Calculated properties

formula, space group, system, method, remark, result, experiment
IrHgO4, P2/m, -, DFT (PBEsol), -, density of states within about 0.2 eV of the Fermi level 0.700 states/eV per atom, -
Ba2SnTe3, C2/c, +0.75% biaxial strain parallel to (001), r2SCAN meta-GGA, -, calculated band gap 2.04 eV, -
LaLuSb2, P4/mmm, -, DFT (PBEsol), -, bulk modulus 61 GPa, -
FeNi2Co9N3, P-3m1, -, r2SCAN meta-GGA, -, calculated band gap 0.00 eV, -
Zr2Si, I4/mcm, -, vdW-DF-C09, -, calculated band gap 0.00 eV, "band gap = 0 eV (tetragonal, metallic, no gap)"
NaBrF, I4/mmm, on the lattice of NaClF, DFT-LDA, -, hole mass (harmonic mean over directions) 0.965 m_e, -
K4Mg4As2BiSb, I4mm, -, HSE06 hybrid DFT, -, calculated band gap 1.45 eV, -
PtCo5Al6, Cmmm, 8 GPa, r2SCAN meta-GGA, -, longest distance from Co to its first shell of neighbours 2.853 Å; change in volume -3.918 %, -
CsAuZnSe2, Cmme, -, MACE-MPA-0 (machine-learned potential), -, lowest optical phonon at the zone centre (negative if imaginary) 30.55 cm⁻¹, -
Ti2FeCu9, P4/mmm, -, optB88-vdW, -, density of states within about 0.4 eV of the Fermi level 1.266 states/eV per atom; spin polarisation near the Fermi level -16.88 %; largest spin moment on one atom 2.681 μB, -
MnTe2, P-3m1, -, r2SCAN+rVV10, -, density 6.507 g/cm³; mean distance to the nearest neighbour 2.720 Å; lattice constant a 3.929 Å; lattice constant c 5.919 Å; shortest distance from Mn to another atom 2.720 Å, MnTe2 (Pa-3): density = 6.15 g/cm³ (from lattice constant)
KCN, R3m, at 10 GPa, r2SCAN meta-GGA, -, volume 14.8 Å³/atom, -
Cr2OSBr2, Pmmn, 1 GPa, GW (G0W0 from r2SCAN), -, calculated band gap 2.17 eV, -
Cd2Ru3O8, C2/m, -, DFT (PBEsol), -, mean distance from the Cd site to its 6 nearest neighbours 2.303 Å, -
ScPt2Au, P4/mmm, -, HSE06 hybrid DFT, doubtful: it includes the strain energy of another functional's geometry, formation energy -1.06 eV/atom, -
LaMgPS, R-3m, -, r2SCAN meta-GGA, -, formation energy -1.65 eV/atom, -